Calculated properties

intermetallic Nb₇V [P2/m, no. 10] (uniaxial [010] strain of +1.6%) was studied in PET-OMAD-S (machine-learned potential), where its average volume per atom equals 17 Å3/atom.
intermetallic Fe₂Pt₃Ni₃ [Pmmm, no. 47] was studied in PET-OMat-S (machine-learned potential), where its average volume per atom equals 13 Å3/atom.
Within LAK, HgZrN2 [R-3m] is found to have an average volume per atom of 14 Å3/atom.
intermetallic TiW₄ [C2/m, no. 12] was studied in EAM (force field), where its average volume per atom equals 16 Å3/atom.
intermetallic Gd₃Y₃Fe₂₃ [R3m, no. 160] was studied in PBE+U, where its average volume per atom equals 15 Å3/atom.
Within PBE, HfZrAs3Se [P4mm] is found to have an average volume per atom of 20 Å3/atom.
Within PBEsol, NiCu9Al2 [P-3m1] (at 2.5 GPa) is found to have an average volume per atom of 12 Å3/atom.
Within PBE+D3(BJ), NbWMo2S8 [P3m1] (+1.5% uniaxial strain along [1-100]) is found to have an average volume per atom of 18 Å3/atom.